{"compound": "ligand redistribution SiF4(g) + SiCl4(g) → SiClF3(g) + SiCl3F(g)", "method": "ωB97X-D3(BJ)", "R_Si–F (reacting bond in reactant 1) [Å]": 1.57, "Si-F Mayer BO (reacting bond, reactant 1)": 1.20, "Si partial charge in the first reactant (Hirshfeld scheme) [e]": 0.69, "Si–Cl bond length (reacting bond, second reactant) [Å]": 2.02, "Mayer's bond order for the reacting silicon-chlorine bond in the second-listed reactant": 1.25, "Hirshfeld charge at the Si center of the second reactant [e]": 0.34}
{"compound": "Gd-doped polar orthorhombic Hf0.5Zr0.5O2 (Pca2₁) with Gd on 12.5% of cation sites and charge-compensating vacancies on 3.12% of O sites", "system": "uniform cation-plane-crossing switching path through Pbcm (oxygen crosses), (001) film, ε_biax = 0%, one quasirandom Hf14Zr14Gd4O62 cell", "method": "DFT (PBEsol)", "remark": "the same calculation in r2SCAN+rVV10 missed its lab check; real films switch at far lower fields", "intrinsic Ec from the steepest slope of the path (forward) [MV/cm]": 20.7, "Ec,int from the path's maximum slope, backward direction [MV/cm]": 28.4}
{"compound": "La-doped β-Ga2O3 (C2/m, 1.67% of Ga sites substituted, 6.3×10²⁰ cm⁻³)", "system": "r2SCAN cell dimensions of the dopant-free crystal, periodic neutral dopants on 6-coordinate sites with O ligands, spin-orbit effects excluded", "method": "TASK on r²SCAN geometries", "remark": "not checked against measurements", "electron–dopant scattering potential (rms matrix element × cell volume) for states 0.56 Å⁻¹ apart and 0.92 eV from the band edge [eV Å³]": 37}
{"compound": "monoclinic HfO2", "system": "Al(Hf)–Cu(i) complex, charge +1, spin 1/2, about C1 symmetry, nucleus: O with 1 Al at 1.92 Å, 1 Cu at 1.95 Å and 2 Hf at 2.17 to 2.22 Å, 1.95 Å from the atom with the most spin", "method": "hybrid DFT (HSE06)", "¹⁷O HFC principal value Aii (lowest in magnitude) [MHz]": -25.6, "oxygen-17 hyperfine interaction tensor eigenvalue with the middle absolute value [MHz]": -26.0, "¹⁷O HFC principal value Aii (greatest in magnitude) [MHz]": -71.1, "core-polarization contribution to the ¹⁷O isotropic hyperfine coupling constant [MHz]": 11.7}
{"compound": "hydroxylated α-Al2O3(0001), with 15.3 bridging OH per nm²", "system": "band of the bend of OH bonded to two Al (the higher in wavenumber of 2 such; 5 modes per cell) at the reacting site before the step O-H* + RuCp2 → O-Ru(C5H5)* + CpH, 1.4 nm² cell", "method": "r²SCAN+rVV10", "remark": "such values missed their lab check in r2SCAN+rVV10", "mean harmonic wavenumber weighted by IR intensity [1/cm]": 932, "harmonic freq. (deuterated, H → D) [1/cm]": 699}
{"compound": "amorphous In-Ga-O with In:Ga = 2:1", "system": "O atom (neighbours Ga at 1.93 Å (which has 4 O), In at 2.11 Å (5 O), In at 2.28 Å (6 O), In at 2.44 Å (6 O)), quenched sample no. 6, free of defects, convolved with a 1 eV broadening function, energies calibrated on the observed peak of ZnO", "method": "r²SCAN with a full core hole", "remark": "not checked against measurements; a learned potential made the glass", "maximum cross-section σ_max of the 1st of 2 O K-edge absorption peaks [Mb]": 1.48, "σ_peak (O K-edge, 2nd of 2 peaks) [Mb]": 0.63}
{"compound": "AlP (space group F-43m) doped with 7.6×10²⁰ cm⁻³ Ge occupying 3.12% of the Al sublattice", "system": "regularly spaced neutral dopants, constrained to the pristine r2SCAN cell, no SO coupling", "method": "LAK on r²SCAN geometries", "remark": "not checked against measurements; the band is ill-defined, so it's taken as rigid; dopant states pin the Fermi level, so the carrier count is an estimate", "Fermi level relative to the conduction band minimum [eV]": 0.136}
{"compound": "AlN", "system": "Sc(Al)–V(Al) complex, total magnetic moment 2 μB for q = -1 and 1 μB for q = -2", "method": "HISS", "remark": "such values missed their lab check", "Eem^vert (e⁻ capture, initial q = -1) [eV]": 2.80, "vertical photoionisation energy for electron release from charge state -2 [eV]": 4.60, "vertical emission energy for radiative capture of a hole by the defect in charge state -2 [eV]": 2.01, "vertical photoionisation energy for hole release from charge state -1 [eV]": 3.81}
{"compound": "amorphous In-Ga-Zn oxide (In:Ga:Zn = 5:1:6)", "system": "O atom (bonded to 2 In and 2 Zn at 1.99 to 2.21 Å), defect-free, quenched sample 5", "method": "r²SCAN with semicore states", "remark": "such values missed their lab check; a learned potential made the glass", "oxygen-17 quadrupolar coupling C_Q [MHz]": -1.83}
{"compound": "bare Ir(111) surface", "system": "ordered monolayer of the carboxylic acid C12H24O2 (R-COOH → RCOO* + ½ H2, R = undecyl), 4.49 molecules/nm², 2 per cell", "method": "rev-vdW-DF2", "remark": "this kind of calculation missed its lab check", "molecular layer thickness, taken as the vertical distance from the uncoated surface's top atom to the layer's top atom, H not counted [Å]": 13.8}
{"compound": "amorphous In-Ga-Zn oxide (In:Ga:Zn = 10:1:1)", "system": "In atom (bonded to 5 O; 3.59 Å from the defect) at an O vacancy (charge +2; the missing O was bonded to 2 In and 1 Zn; nearest metals Zn at 2.2 Å, In at 2.3 Å, In at 2.9 Å, Ga at 3.0 Å and In at 3.6 Å)", "method": "DFT (r2SCAN)", "remark": "such values missed their lab check, which had only other elements; a learned potential made the glass", "nuclear quadrupole interaction constant C_Q(¹¹⁵In) [MHz]": -156, "ηQ": 0.38}
{"compound": "breakdown of CH3OH* into CH3* and OH* on an Mo(321) surface carrying a preadsorbed F layer of 10.8 atoms per nm²", "system": "surface cell area 1.11 nm²", "method": "harmonic transition-state theory on r²SCAN+rVV10//rev-vdW-DF2", "remark": "the same calculation in rev-vdW-DF2 missed its lab check on clean surfaces' barriers; a structure isn't fully relaxed", "log10 of the forward rate constant in s⁻¹ at 200 °C": 7.8, "log10 of the forward rate constant in s⁻¹ at 300 °C": 9.2, "log10 of the forward rate constant in s⁻¹ at 400 °C": 10.3, "log10 of the reverse rate coefficient in s⁻¹ per surface site at 300 °C, for unit coverages of the reacting species": -2.0, "log10 of the reactive sticking coefficient at 300 °C, neglecting site blocking by the layer": -2.3}
{"compound": "reaction Ni(CH3N(CH3)CH2C(CH3)O)* → Ni* + CH3N(CH3)CH2C(CH3)O* on Ni/Si-terminated NiSi(010) (axes b < a < c)", "method": "rev-vdW-DF2", "remark": "this method puts whole depositions too far uphill", "ΔEr (each adsorbed species calculated separately) [eV]": -0.21}
{"compound": "B_Ru substitutional defect in amorphous Ru50Ti50", "system": "averaged over sites", "method": "PBEsol on r²SCAN geometries", "remark": "the same calculation in r2SCAN missed its lab check; a learned potential made the glass; only 1 site gave a value; sites were chosen for an easy hop of the host's atom", "activation energy offset from ruthenium self-diffusion by vacancy hopping (migration energy difference minus vacancy binding energy) [eV]": 0.22}
{"compound": "zinc solute at the Σ11[1-10](113) symmetrical tilt grain boundary in face-centered cubic aluminum", "system": "ground-state interstitial site, Γ = 1/0.93 atoms/nm²", "method": "DFT (r2SCAN)", "remark": "this method missed its lab check", "dopant or impurity segregation energy, bulk Al substitutional site as zero (negative if trapped) [eV]": 1.07}
{"compound": "La_Hf defect in an a-HfO2/a-SiO2 stack between TiN(001) electrodes with 1.7 surplus O/nm²", "system": "5.9 Å from the electrode's outer plane at interface 1 (with the amorphous HfO2), in the amorphous HfO2, at a site bonded to 7 O, 8.6×10¹³ per cm²", "method": "LAK", "remark": "one site in one model; includes another atom's leaving its site", "charge state q(EF = EF,electrode) [e]": -1, "Bader charge transfer from defect to electrode, in electrons gained by the electrode": -0.41, "Bader charge of the La atom [e]": 2.19}
{"compound": "Al3Sc", "space_group": "Pm-3m", "system": "interstitial B next to a vacancy of Sc", "method": "r²SCAN + defect scattering theory", "remark": "not checked against measurements", "Δρ0/c in the dilute limit [μΩ cm per at.%]": 21.1}
{"compound": "amorphous InGaZnO_x (In/Ga/Zn molar ratio 1/4/1)", "system": "O atom (neighbours Ga at 1.86 Å (which has 4 O), Ga at 1.90 Å (4 O), Ga at 2.03 Å (5 O); 2.52 Å from the defect) at an O vacancy (charge +2; the missing O was bonded to 1 In and 2 Ga; nearest metals Ga at 2.6 Å, In at 2.6 Å, Ga at 2.8 Å, Ga at 3.0 Å and Ga at 3.2 Å)", "method": "HSE06 on r²SCAN geometries", "remark": "such values missed their lab check; a learned potential made the glass", "oxygen-17 quadrupolar coupling C_Q [MHz]": 5.65, "ηQ": 0.52}
{"compound": "reaction Ru(acac)2(CO)2* → Ru(acac)(CO)2* + acac* on Al-terminated RuAl(100) precovered with 1.9 acac per nm²", "system": "1.61 nm² cell, acac: acetylacetonate", "method": "optB88-vdW//rev-vdW-DF2", "remark": "the same calculation in rev-vdW-DF2 missed its lab check on clean surfaces' barriers; the barrier may be far too high, as the path may not begin at the reactant's lowest pose; any barrier to entering the layer is left out", "transition-state level on the energy profile, with the gas-phase reactant as zero [eV]": -2.89}
{"compound": "amorphous InGaZnO_x (In/Ga/Zn molar ratio 1/3/2)", "system": "O atom (bonded to 1 In, 1 Ga and 2 Zn at 1.93 to 2.22 Å), quenched, defect-free, sample ID 6", "method": "r²SCAN with semicore states", "remark": "such values missed their lab check; a learned potential made the glass", "oxygen-17 quadrupolar coupling C_Q [MHz]": -2.83}
{"compound": "bare β-Ga2O3(010)", "system": "ordered monolayer of the phosphonic acid C4H11O3P (R-PO(OH)2 → RPO3H* + H*, R = butyl, H* on a surface anion), 2.91 molecules/nm², 2 per cell", "method": "BEEF-vdW on rev-vdW-DF2 geometries", "remark": "not checked against measurements; the uncoated surface has a lower, rebuilt form; protons moved, so the layer isn't quite the equation's product; includes a rearrangement of the surface", "per-molecule reaction energy ΔEr (from the uncoated surface and gaseous reactant, ΔEr < 0 favorable) [eV]": -3.38}
{"compound": "t-Hf0.5Zr0.5O2 (101) slab in vacuum (P42/nmc, 6 cation layers)", "system": "indexed on a 3.6 × 3.6 × 5.2 Å cell, Hf and Zr in alternate planes, with 2 H2O taken up on each face, doped with 2 Gd for Hf and 1 O vacancy per 45 Å² cell, dopants in the second cation layer at the face with the higher vacuum level before doping", "method": "r²SCAN+rVV10", "remark": "this method missed its lab check; includes a lasting rearrangement of the host; includes a move of the O vacancy to the surface", "segregation energy relative to the film center (negative if favorable) [eV per Gd]": -0.152}
{"compound": "ZrO2 in the antipolar Pbca structure, dual-substituted on the cation sublattice with 6.25% Y and 3.12% Mo", "system": "fully relaxed, single Zr29Y2MoO64 SQS", "method": "HSE06 on r²SCAN+rVV10 geometries", "remark": "not checked against measurements", "energy difference from the polar Pca2_1 phase, E − E(Pca2_1) [meV per formula unit]": -5.3}
{"compound": "the aqueous cleavage of the Al-N bond of Al(OH)F(H2O)-NHAl(OH)2(H2O) (a cluster model of AlN) by OH⁻", "system": "3 further explicit waters, etchant at 1 mol/L, hydrolysis", "method": "r²SCAN-D4/SMD//B3LYP-D4", "remark": "this method missed its lab check; the metal has fewer neighbors than in many solids, so may react far more easily than its film; the metal may hold too few waters; ωB97M-V's barriers on metals are below measured ones; forms with a further bridge, which can be much lower, were left out", "largest free energy barrier at 25 °C measured from the reactants or any preceding minimum [kJ/mol]": 43.1, "log10 of the per-bond transition state theory rate in s⁻¹ at 25 °C in 1 M etchant": 5.2}
{"compound": "MgO", "system": "Ga(Mg)–V(Mg) complex, lowest-energy configuration for each charge state", "method": "DD-r²SCAN", "remark": "not checked against measurements", "transition level ε(0/-1) measured from the VBM [eV]": 1.85, "pressure coefficient of the (0/-1) transition level relative to the valence band maximum [meV/GPa]": 2, "pressure coefficient of the (0/-1) transition level relative to the conduction band, as depth below the CBM [meV/GPa]": 62}
{"compound": "single Si adatom on bare W-terminated WC(0001)", "method": "RPBE", "remark": "not checked against measurements", "adsorption energy relative to the free atom (negative = bound) [eV]": -4.514}
{"compound": "ZnSe", "space_group": "F-43m", "system": "As on Se's site at the Zn core of the 30° Shockley partial, Burgers vector 1/6⟨112⟩, line along ⟨110⟩, glide plane (111), core structure: glide set, unreconstructed, one defect per 16.0 Å of line", "method": "DFT (r2SCAN)", "remark": "this method missed its lab check in Si; includes the potential of a charged line, which depends on the cell", "binding energy to the dislocation (positive = attractive) at a Fermi level 0.57 eV above the VBM [eV]": 0.68, "binding energy to the dislocation (positive = attractive) at a Fermi level 1.56 eV above the VBM [eV]": 0.68}
{"compound": "Au interstitial in a-Ir45Ta55", "system": "relaxation started from the biggest holes in the network, averaged over sites", "method": "RPBE on r²SCAN geometries", "remark": "the same calculation in r2SCAN missed its lab check; a learned potential made the glass; single hops understate the barrier to diffusion", "min Em (single hop) [eV]": 1.64}
{"compound": "amorphous In-Zn-O with In:Zn = 1:2", "system": "O atom (neighbours Zn at 1.97 Å (which has 4 O), In at 2.09 Å (5 O), In at 2.17 Å (6 O), In at 2.28 Å (5 O)), quenched sample no. 6, free of defects, convolved with a 1 eV broadening function, energies calibrated on the observed peak of ZnO", "method": "LAK with a full core hole on r²SCAN geometries", "remark": "not checked against measurements; a learned potential made the glass", "maximum cross-section σ_max of the 1st of 2 O K-edge absorption peaks [Mb]": 0.67, "σ_peak (O K-edge, 2nd of 2 peaks) [Mb]": 1.07}
{"compound": "gaseous [GaH3]2", "system": "name: gallium trihydride dimer", "method": "binary-encounter-Bethe (BEB) theory on Hartree-Fock orbitals with an ωB97M-V threshold", "remark": "this method missed its lab check", "peak electron-impact TICS [Å²]": 8.09}
{"compound": "H-covered Ge(001)-2×1", "system": "reaction Si2H6(g) + H* → Si2H5* + H2(g) (exchange with a surface group; the molecule's Si atom gives one of its own H atoms to the leaving group, and takes the surface's) at a surface Sn atom next to Ge, 2.56 nm² surface cell", "method": "transition-state theory on rev-vdW-DF2//r²SCAN+rVV10", "remark": "not checked against measurements", "log10 of the reaction rate per free site in s⁻¹ from the gas at 1 Torr and 300 °C": -11.9, "log10 of the reaction rate per free site in s⁻¹ from the gas at 1 Torr and 400 °C": -9.6, "log10 of the reaction rate per free site in s⁻¹ from the gas at 1 Torr and 500 °C": -7.8, "log₁₀ of the first-order rate constant for reaction from the adsorbed state, in s⁻¹, at 300 °C": -3.6, "log₁₀ of the first-order rate constant for reaction from the adsorbed state, in s⁻¹, at 400 °C": -1.0, "log₁₀ of the first-order rate constant for reaction from the adsorbed state, in s⁻¹, at 500 °C": 1.0}
{"compound": "amorphous In-Ga-O with In:Ga = 3:1", "system": "O atom (bonded to 3 In; to 4 In without the defect; 3.35 Å from the defect) at interstitial H (charge -1; as a hydroxyl; nearest metals In at 2.6 Å, In at 2.6 Å, In at 3.0 Å, In at 3.0 Å and Ga at 3.2 Å)", "method": "LAK on r²SCAN geometries", "remark": "such values missed their lab check; a learned potential made the glass; it may ionize in a larger cell; metals trap two of the electrons, and in HSE06 such forms are almost never as stable as charge +1; includes a lasting rearrangement of the glass", "oxygen-17 quadrupolar coupling C_Q [MHz]": 4.80}